## cubic NbVMn4 (F-43m, No. 216)
r²SCAN results
permittivity at 633 nm (ε1): 2.9
permittivity at 633 nm (ε2): 31